free-standing (110) slab of monoclinic (P21/c) Hf0.5Zr0.5O2 with 8 cation layers, Hf and Zr in alternate planes, with 5 H2O taken up on each face per 38 Å² cell by r2SCAN on r2SCAN+rVV10 geometries (remark: not checked against measurements) → energy relative to the bulk monoclinic (P21/c) phase and free H2O at 0 K -254.6 meV per cation, energy of the crystal that it was cut from relative to the bulk monoclinic (P21/c) phase 0.3 meV per cation